{"compound": "Be on Ta's site in amorphous Ru50Ta50", "system": "mean over sites", "method": "r²SCAN", "remark": "a learned potential made the glass", "magnetic moment of the beryllium atom, m(Be) [Bohr magnetons]": 0, "NN distance around Be [angstrom]": 2.38}